DFT results

Within SevenNet-0+D3(BJ) (machine-learned potential), orthorhombic CIF3 [Cmc21] (-0.75% equibiaxial strain in (010)) is found to have an atomic volume of 19.6 Å3/atom.